Simulation summary

Within DFT-LDA, K<sub>2</sub>TlPBr<sub>6</sub> (R-3) is found to have a theoretical band-gap energy of 1.4 eV.